First-principles data

- Ga4PNAs2 (space group Pm): TPSS (remark: doubtful: it includes the strain energy of another functional's geometry) excess enthalpy over a mechanical mixture of Pmc21 Ga2NAs and Pmc21 Ga2PAs 49.10 meV per atom